Simulation summary

optB88-vdW gives In2GaAlO6 (R3, no. 146) an electron effective mass of 0.23 m_e. PBE predicts that W5Ge3Si7 (Fmm2, no. 42) (-2% uniaxial strain parallel to [100]) has a longest distance from Ge to its first shell of neighbours of 2.723 Å and a mean transverse strain of 0.302 %. PBEsol predicts that MgSnZnO3 (P3m1, no. 156) (remark: without LO-TO splitting) has a highest zone-center phonon of 568 cm-1. When unstrained AlN (P63mc) is measured, the electronic permittivity is 4.6 and the refractive index is 2.15 (infrared). PBEsol predicts that AlN (Fm-3m) (+1% biaxial strain in the (111) plane) has a lowest optical phonon at the zone centre (negative if imaginary) of 442.4 cm⁻¹, a mean electronic relative permittivity of 5.218, a long-wavelength refractive index (mean over directions) of 2.284 and a birefringence (extraordinary less ordinary index) of -0.016.